orthorhombic Y₃Rh₂Ge (space group Pnma) | DFT-r2SCAN | density ρ: 6.88 g cm⁻³ | decomposition energy ΔEd (compound minus competing phases): 66 meV atom⁻¹ | cohesive energy Ec: 5.39 eV atom⁻¹ | D(EF): 0.56 per eV per atom
monoclinic PbSn₆GeS₈ (space group Pm) | r2SCAN+rVV10 | shear modulus μ: 21 GPa | E: 51 GPa